Simulation summary

crystal; symmetry; system; functional; remark; result
vacancy-compensated Be-doped Pca2₁ Hf0.5Zr0.5O2, Be on 3.12% of cation sites and vacancies on 1.56% of O sites; -; ε = +2% (biaxial), (001) film, Zr16Hf15BeO63 SQS supercell, uniform P reversal, oxygen moving across the cation planes via a Pbcm structure; DFT-LDA; not checked against measurements; "transition-state energy for polarization switching, relative to the initial polar state 138.1 meV per formula unit; energy difference between the reversed and initial states at fixed dopant positions 0.2 meV per formula unit; spontaneous polarisation along c, taken as half the switched charge 71.8 μC/cm²"
TiSi; Pnma; cleavage on the (101) plane, FeB-type structure, axes b < c < a, cut between atomic planes 0.38 Å apart, with Ti outermost on both sides; r2SCAN meta-GGA; r2SCAN probably overstates the clean faces' magnetism; "cleavage stress σ at an opening of 1.4 Å (unrelaxed) 18.2 GPa; cleavage stress σ at an opening of 1.9 Å (unrelaxed) 9.70 GPa; cleavage stress σ at an opening of 2.6 Å (unrelaxed) 4.79 GPa; cleavage stress σ at an opening of 3.6 Å (unrelaxed) 1.92 GPa"
o-hafnium(IV) oxide; Pca21; Ta substitutional on Hf complexed with a Zr substitutional on Hf, 0 charge state, S = 1/2, symmetry close to C1; HSE06 hybrid DFT; the electron may be partly the host's own; "net unpaired spin on all hafnium atoms combined 0.05 electrons; net unpaired spin on all oxygen atoms combined 0.23 electrons; net unpaired spin on all tantalum atoms combined 0.70 electrons; net unpaired spin on all zirconium atoms combined 0.02 electrons"
surface-hydroxylated bixbyite-structured In2O3(111) bearing 3.4 bridge-bonded OH per nm²; -; "C atom (in CHO2; bonded to H and 2 O) of reacted HCOOH (split into CHO2 (on In) and H (on O)), adsorbed at an areal density of 0.56/nm²"; r2SCAN ΔSCF on r2SCAN+rVV10 geometries; "other products may be lower; less sure, as electrons probably drifted into a level that the hole pulls down"; C 1s binding energy (referenced to the vacuum level of the adsorbate-free surface, calibrated to one measured line) 293.06 eV
an O vacancy with 2 N in place of 2 O beside it near the interface of amorphous HfO2 on amorphous In2O3; -; 0.0 Å into the amorphous HfO2 from interface 1; HISS; "one site in one model; involves a charge at which two N have bonded as N2 or its anion; the defect moves or rebonds away from this site; includes a wider rearrangement of the stack; an unsure charge correction; its depth differs with its charge; the same calculation in HSE06 missed its lab check"; "ε(+6/+5) − E_VBM, a-In2O3 2.02 eV; ε(+5/+3) − E_VBM, a-In2O3 2.67 eV"
bcc W Σ13(510)[001] symmetric tilt GB with H solute; -; interstitial solute, areal density 3.91 nm⁻²; r2SCAN + Landauer transport; "this method missed its lab check on pure metals' clean boundaries; may not be converged"; "excess specific resistance relative to the clean boundary -0.088 fΩ m²; areal resistance 0.701 fΩ m²; mean electron reflectance 38.1 %; Landauer conductance per unit area 0.5442 ×10¹⁵ S/m²"
R3m-phase InGaZnO4 doped on the O site at Br/(Br + O) = 2.78 at.% (1.4×10²¹ Br atoms/cm³); -; layered crystal, Ga and Zn never sharing a layer, neutral dopant supercell, m site bonded to 1 Ga and 3 Zn, cell not relaxed after doping (undoped r2SCAN lattice), no spin-orbit; HSE06 on r2SCAN geometries; this method missed its lab check; calculated doping-induced change in the separation of the host-like conduction and valence band edges -0.020 eV
In-Ga-O in the amorphous phase (In:Ga at. ratio 1:1); -; "O atom (bonded to 2 In and 1 Ga; 3.59 Å from the defect) at an O vacancy (charge +2; the missing O was bonded to 4 In; nearest metals In at 2.1 Å, In at 2.2 Å, In at 2.2 Å, In at 2.2 Å and Ga at 3.4 Å)"; HSE06 on r2SCAN geometries; "such values missed their lab check; a learned potential made the glass"; ¹⁷O NMR quadrupolar coupling parameter C_Q 5.85 MHz
a-In–Ga–Zn–O with cation ratio In:Ga:Zn = 2:3:1; -; In atom (bonded to 5 O at 2.05 to 2.42 Å), quenched, defect-free, sample ID 4; r2SCAN with semicore states; "such values missed their lab check, which had only other elements; a learned potential made the glass"; ¹¹⁵In nuclear quadrupole coupling constant (C_Q) 355 MHz
c-boron nitride; -; N-on-B antisite defect, Cs geometry, charge q = -1; r2SCAN meta-GGA; -; "interatomic distance d_N–N from the defect N, averaged over 2 adjacent N atoms 1.455 Å; net spin magnetic moment 1 μ_B"
gaseous TiEt4; -; name: tetraethyltitanium; binary-encounter-Bethe (BEB) theory on Hartree-Fock orbitals with an ωB97M-V threshold; not checked against measurements; "total EI cross section (70 eV) 27.2 Å²; total EI cross section (100 eV) 26.3 Å²; total EI cross section (200 eV) 20.7 Å²; total EI cross section (500 eV) 12.1 Å²; total EI cross section (1000 eV) 7.31 Å²"
a-SiO2 (4.1 OH/nm²); -; "band of the scissor of CH2 bonded to two C (one mode per cell) at the reacting site before the step O-H* + O-Ru(EtCp)* → (O)2Ru* + EtCpH (earlier: Ru(EtCp)(dmpd) binds at O-H and loses dmpd as Hdmpd; dmpd = 2,4-dimethylpentadienyl), cell area 1.5 nm²"; DFT (PBEsol); "not checked against measurements; one small patch, and a learned potential made the glass"; IR intensity per cell with the field normal to the surface 2.2 km/mol
CH3N(CH)CH2(ads) on NiAl(100) with Al termination; -; -; RPBE//rev-vdW-DF2; the same calculation in rev-vdW-DF2 missed its lab check; ΔE_f (vs. CH4(g), NH3(g), H2(g)) 3.05 eV
cubic boron monoarsenide; -; Fe substitutional on B, global-minimum configuration found for each charge state; HSE06 hybrid DFT; not checked against measurements; "formation energy relative to the unstrained crystal at -1.5% hydrostatic volume strain, charge -1, Fermi energy at the valence band edge 211 meV; formation energy relative to the unstrained crystal at +1.5% hydrostatic volume strain, charge -1, Fermi energy at the valence band edge -207 meV; change in defect formation energy at -2% biaxial strain in the (001) plane, most favorable orientation, charge state -1, Fermi level at the VBM 259 meV; change in defect formation energy at +2% biaxial strain in the (001) plane, most favorable orientation, charge state -1, Fermi level at the VBM -656 meV; strain-induced shift in formation energy for the lowest-energy defect orientation, uniaxial stress along [110], -1% strain, q = -1, E_F = E_VBM 20 meV; strain-induced shift in formation energy for the lowest-energy defect orientation, uniaxial stress along [110], +1% strain, q = -1, E_F = E_VBM -160 meV"
ordered Mg0.25Zn0.75Se; P-43m; interstitial Ta atom, ordered alloy, chemical potentials referenced to the elemental phases; r2SCAN with HSE06 band edges; "a lower state may be missing; not checked against measurements"; "formation energy for E_F in the middle of the band gap 3.44 eV; ground-state defect charge for E_F − E_V = E_g/2 2 e"
nitrogen on the oxygen site near the interface of a-Al2O3 on a-In3GaZn2O8; -; 6.9 Å from interface 1 in a-In3GaZn2O8, coordinated by 1 Ga, 1 In and 2 Zn; TASK; "one site in one model; the glass itself may hold the carrier; includes a wider rearrangement of the stack; not converged with the cell's size; the same calculation in HSE06 missed its lab check"; "ε(+5/+3) − E_VBM, a-In3GaZn2O8 0.47 eV; ε(+3/-1) − E_VBM, a-In3GaZn2O8 0.76 eV"